Simulation summary

compound	case	theory	remark	result
amorphous mixed oxide of indium, gallium and zinc in the atomic proportions 2:1:1	In atom (bonded to 5 O; 3.73 Å from the defect) at interstitial H (charge -1; as a hydroxyl; nearest metals Zn at 2.5 Å, Zn at 2.6 Å, Ga at 2.7 Å, In at 2.8 Å and Ga at 3.0 Å)	DFT-r2SCAN	such values missed their lab check, which had only other elements; a learned potential made the glass; the structure isn't a minimum in HSE06; metals trap two of the electrons, and in HSE06 such forms are almost never as stable as charge +1; includes a lasting rearrangement of the glass	¹¹⁵In NMR quadrupolar coupling parameter C_Q -247 MHz; η (EFG) 0.57
amorphous In-Zn oxide (In:Zn = 1:1)	In atom (bonded to 5 O at 2.04 to 2.32 Å), defect-free, quenched sample 1	LAK on r²SCAN geometries	such values missed their lab check, which had only other elements; a learned potential made the glass	¹¹⁵In NMR quadrupolar coupling parameter C_Q -208 MHz
amorphous In-Ga mixed oxide with a molar In-to-Ga ratio of 3:1	In atom (bonded to 5 O; 3.50 Å from the defect) at interstitial H (charge -1; as H on metal; nearest metals In at 1.7 Å, Ga at 2.3 Å, In at 3.0 Å, Ga at 3.2 Å and Ga at 3.2 Å)	DFT-r2SCAN	such values missed their lab check, which had only other elements; a learned potential made the glass; the structure isn't a minimum in HSE06; usually not the lowest form at this charge; includes a lasting rearrangement of the glass	¹¹⁵In NMR quadrupolar coupling parameter C_Q -174 MHz; η (EFG) 0.58
low-density a-InGaZnO$_4$ (ρ = 5.53 g/cm³)	In atom (neighbours O at 2.10, 2.13, 2.14 and 2.19 Å; H at 1.83 Å; nearest metal Zn at 2.99 Å; 1.83 Å from the defect) at an O vacancy holding two H (charge +2; as one H on metal and a hydroxyl; the missing O was bonded to 2 In and 2 Zn; nearest metals In at 1.9 Å, In at 2.1 Å, Zn at 2.4 Å, Zn at 3.1 Å and Ga at 3.6 Å)	HSE06 on r²SCAN geometries	such values missed their lab check, which had only other elements; a learned potential made the glass	¹¹⁵In NMR quadrupolar coupling parameter C_Q 112 MHz; η (EFG) 0.80
amorphous In-Ga oxide (In:Ga = 2:1)	In atom (bonded to 6 O at 2.10 to 2.47 Å), defect-free, quenched sample 1	LAK on r²SCAN geometries	such values missed their lab check, which had only other elements; a learned potential made the glass	¹¹⁵In NMR quadrupolar coupling parameter C_Q 203 MHz
amorphous mixed oxide of indium, gallium and zinc in the atomic proportions 5:1:3	In atom (bonded to 5 O at 2.08 to 2.24 Å) (the lower in coupling of 2 such), pristine structure from quench run 2	LAK on r²SCAN geometries	such values missed their lab check, which had only other elements; a learned potential made the glass; the sign means little, as η is near 1	¹¹⁵In NMR quadrupolar coupling parameter C_Q -270 MHz
amorphous mixed oxide of indium, gallium and zinc in the atomic proportions 1:1:2	In atom (bonded to 5 O at 2.07 to 2.26 Å), pristine structure from quench run 6	r²SCAN with semicore states	such values missed their lab check, which had only other elements; a learned potential made the glass	¹¹⁵In NMR quadrupolar coupling parameter C_Q 252 MHz
amorphous In-Ga-Zn oxide (In:Ga:Zn = 4:2:3)	In atom (bonded to 5 O and 1 H; to 6 O without the defect; 2.27 Å from the defect) at an O vacancy holding one H (charge -1; as H on metal; the missing O was bonded to 3 In and 1 Zn; nearest metals In at 2.2 Å, In at 2.2 Å, Zn at 2.3 Å, In at 2.3 Å and Ga at 3.2 Å)	LAK on r²SCAN geometries	such values missed their lab check, which had only other elements; a learned potential made the glass; it may ionize in a larger cell; metals trap two of the electrons, and in HSE06 such forms are almost never as stable as charge +1; the sign means little, as η is near 1	¹¹⁵In NMR quadrupolar coupling parameter C_Q -144 MHz
amorphous In-Ga-Zn oxide (In:Ga:Zn = 1:3:6)	In atom (bonded to 5 O; 2.72 Å from the defect) at interstitial H (charge -1; as H on metal; nearest metals Zn at 1.6 Å, Zn at 1.6 Å, In at 2.7 Å, Zn at 3.1 Å and Zn at 3.2 Å)	LAK on r²SCAN geometries	such values missed their lab check, which had only other elements; a learned potential made the glass; usually not the lowest form at this charge; includes a lasting rearrangement of the glass	¹¹⁵In NMR quadrupolar coupling parameter C_Q -362 MHz
amorphous mixed oxide of indium, gallium and zinc in the atomic proportions 2:1:2	In atom (bonded to 5 O; to 6 O without the defect; 2.47 Å from the defect) at an O vacancy holding one H (charge -1; as H on metal; the missing O was bonded to 3 In and 1 Ga; nearest metals Ga at 1.6 Å, In at 2.2 Å, In at 2.4 Å, In at 2.5 Å and Ga at 3.4 Å)	DFT-r2SCAN	such values missed their lab check, which had only other elements; a learned potential made the glass; it may ionize in a larger cell; metals trap two of the electrons, and in HSE06 such forms are almost never as stable as charge +1; includes a lasting rearrangement of the glass; the sign means little, as η is near 1	¹¹⁵In NMR quadrupolar coupling parameter C_Q 169 MHz; η (EFG) 0.96
amorphous mixed oxide of indium, gallium and zinc in the atomic proportions 3:1:2	In atom (bonded to 5 O; 3.59 Å from the defect) at interstitial H (charge -1; as H on metal; nearest metals In at 1.7 Å, Zn at 2.4 Å, Zn at 2.4 Å, Zn at 2.5 Å and In at 2.8 Å)	DFT-r2SCAN	such values missed their lab check, which had only other elements; a learned potential made the glass; usually not the lowest form at this charge	¹¹⁵In NMR quadrupolar coupling parameter C_Q -248 MHz; η (EFG) 0.66
amorphous In$_2$O$_3$ (a-In$_2$O$_3$)	In atom (bonded to 6 O at 2.13 to 2.18 Å), pristine structure from quench run 1	r²SCAN with semicore states	such values missed their lab check, which had only other elements; a learned potential made the glass	¹¹⁵In NMR quadrupolar coupling parameter C_Q -119 MHz
amorphous mixed oxide of indium, gallium and zinc in the atomic proportions 10:1:1	In atom (bonded to 6 O; 3.26 Å from the defect) at interstitial H (charge -1; as H on metal; nearest metals Zn at 1.8 Å, In at 2.0 Å, In at 2.1 Å, Zn at 3.2 Å and In at 3.3 Å)	DFT-r2SCAN	such values missed their lab check, which had only other elements; a learned potential made the glass; usually not the lowest form at this charge	¹¹⁵In NMR quadrupolar coupling parameter C_Q 152 MHz; η (EFG) 0.54
amorphous mixed oxide of indium, gallium and zinc in the atomic proportions 3:1:1	In atom (bonded to 6 O; 3.75 Å from the defect) at an O vacancy holding one H (charge -1; as H on metal; the missing O was bonded to 2 In and 2 Zn; nearest metals Zn at 2.0 Å, In at 2.3 Å, In at 2.4 Å, Ga at 2.5 Å and Zn at 2.6 Å)	LAK on r²SCAN geometries	such values missed their lab check, which had only other elements; a learned potential made the glass; it may ionize in a larger cell; metals trap two of the electrons, and in HSE06 such forms are almost never as stable as charge +1	¹¹⁵In NMR quadrupolar coupling parameter C_Q -189 MHz
amorphous In-Ga-Zn oxide (In:Ga:Zn = 4:1:1)	In atom (bonded to 6 O; 4.00 Å from the defect) at an O vacancy holding one H (charge +1; as H on metal; the missing O was bonded to 1 In and 2 Ga; nearest metals Ga at 1.8 Å, In at 2.3 Å, Ga at 2.7 Å, In at 3.6 Å and In at 3.6 Å)	HSE06 on r²SCAN geometries	such values missed their lab check, which had only other elements; a learned potential made the glass	¹¹⁵In NMR quadrupolar coupling parameter C_Q 179 MHz
amorphous mixed oxide of indium, gallium and zinc in the atomic proportions 2:2:1	In atom (bonded to 6 O; 3.20 Å from the defect) at interstitial H (charge -1; as H on metal; nearest metals Zn at 1.9 Å, In at 1.9 Å, In at 2.1 Å, In at 3.2 Å and In at 3.3 Å)	HSE06 on r²SCAN geometries	such values missed their lab check, which had only other elements; a learned potential made the glass; usually not the lowest form at this charge	¹¹⁵In NMR quadrupolar coupling parameter C_Q -123 MHz